Computed values

a (100)-oriented Li3PS4 surface (I-42m) (11.1-Å-thick slab) was studied in PBE0@PBE, where its calculated smallest valence-to-conduction band gap at the same k-point equals 4.241 eV.
Within MACE-MPA-0+D3(BJ) (machine-learned potential), an isolated sheet of GaInSe2 (P-3m1) (layer count 3) is found to have a cleavage energy Ecl of 0.31 J/m2.
Within GGA-PBE, AgCs2CuO2 (C2/m) is found to have a minimum interatomic distance of 1.827 Å.
Within GGA-PBEsol, a (11-20)-oriented MoN2W surface (P3m1) (4.4-Å-thick slab) is found to have a WF of 3.72 eV.